First-principles data

1. [Ni(HO$_2$)$_2$(H$_2$O)$_4$] in aqueous solution, octahedral, triplet, ligand bound by 2 O, protonated at O ×2; ligand, in any protonation state: peroxide: ωB97M-V/SMD//B3LYP-D4 with no outer waters intrinsic atomic orbital partial charge on nickel 1.36 e, average charge of one HO$_2$ ligand from intrinsic atomic orbital analysis -0.78 e, average intrinsic atomic orbital (IAO) charge per coordinated water molecule 0.05 e, most positive IAO partial charge among the hydrogen atoms 0.428 e, unpaired spin population on the Ni atom 1.75
2. [Ni(C$_2$H$_4$NO$_2$)(H$_2$O)$_4$]+ in aqueous media, octahedral, triplet, ligand bound by 1 O on N and 1 carbonyl O, protonated at amide N; ligand, in any protonation state: acetohydroxamate: ωB97M-V/SMD//B3LYP-D4 with no outer waters (remark: a structure keeps a stray imaginary mode) intrinsic atomic orbital partial charge on nickel 1.38 e, intrinsic atomic orbital charge on the acetohydroxamate ligand -0.72 e, average intrinsic atomic orbital (IAO) charge per coordinated water molecule 0.09 e, most positive IAO partial charge among the hydrogen atoms 0.434 e, unpaired spin population on the Ni atom 1.77
3. aqueous [Ni(CH4N2S)(H2O)5]²⁺, octahedral, triplet, ligand bound by 1 S; ligand, in any protonation state: thiourea: ωB97M-V/SMD//B3LYP-D4 with no outer waters intrinsic atomic orbital partial charge on nickel 1.34 e, intrinsic atomic orbital charge on the thiourea ligand 0.16 e, average intrinsic atomic orbital (IAO) charge per coordinated water molecule 0.10 e, most positive IAO partial charge among the hydrogen atoms 0.439 e, unpaired spin population on the Ni atom 1.75
4. [Ni(C$_3$H$_2$O$_4$)(OH)(H$_2$O)$_3$]- in aqueous media, octahedral, triplet, ligand bound by 2 carboxyl O; ligand, in any protonation state: malonate: ωB97M-V/SMD//B3LYP-D4 with no outer waters intrinsic atomic orbital partial charge on nickel 1.37 e, intrinsic atomic orbital charge on the malonate ligand -1.75 e, partial charge on the hydroxide ligand from intrinsic atomic orbital analysis -0.76 e, average intrinsic atomic orbital (IAO) charge per coordinated water molecule 0.05 e, most positive IAO partial charge among the hydrogen atoms 0.428 e, unpaired spin population on the Ni atom 1.77
5. aqueous [Ni(NCS)(H2O)5]⁺, octahedral, triplet, ligand bound by 1 N; ligand, in any protonation state: thiocyanate: ωB97M-V/SMD//B3LYP-D4 with no outer waters intrinsic atomic orbital partial charge on nickel 1.40 e, intrinsic atomic orbital (IAO) charge of the NCS ligand -0.85 e, average intrinsic atomic orbital (IAO) charge per coordinated water molecule 0.09 e, most positive IAO partial charge among the hydrogen atoms 0.435 e, unpaired spin population on the Ni atom 1.78
6. aqueous [Ni(NH2OH)2(H2O)4]²⁺, octahedral, triplet, ligand bound by 2 amine N, protonated at O on N ×2; ligand, in any protonation state: hydroxylamine: ωB97M-V/SMD//B3LYP-D4 with no outer waters intrinsic atomic orbital partial charge on nickel 1.37 e, average charge of one NH$_2$OH ligand from intrinsic atomic orbital analysis 0.15 e, average intrinsic atomic orbital (IAO) charge per coordinated water molecule 0.08 e, most positive IAO partial charge among the hydrogen atoms 0.434 e, unpaired spin population on the Ni atom 1.75
7. [Ni(C$_{10}$H$_{12}$N$_2$O$_8$)(H$_2$O)]²⁻ dianion in the aqueous phase, octahedral, triplet, ligand bound by 2 amine N and 3 carboxyl O; ligand, in any protonation state: ethylenediaminetetraacetate: ωB97M-V/SMD//B3LYP-D4 with no outer waters (remark: a species may have a lower form) intrinsic atomic orbital partial charge on nickel 1.32 e, intrinsic atomic orbital charge on the ethylenediaminetetraacetate ligand -3.30 e, intrinsic atomic orbital (IAO) charge of the aqua ligand -0.02 e, most positive IAO partial charge among the hydrogen atoms 0.413 e, unpaired spin population on the Ni atom 1.72
8. [Ni(C$_2$H$_8$N$_2$)$_2$(H$_2$O)$_2$]2+ cation in aqueous media, octahedral, triplet, ligand bound by 4 amine N; ligand, in any protonation state: ethylenediamine: ωB97M-V/SMD//B3LYP-D4 with no outer waters intrinsic atomic orbital partial charge on nickel 1.31 e, mean intrinsic atomic orbital charge per ethylenediamine ligand 0.27 e, average intrinsic atomic orbital (IAO) charge per coordinated water molecule 0.08 e, most positive IAO partial charge among the hydrogen atoms 0.429 e, unpaired spin population on the Ni atom 1.71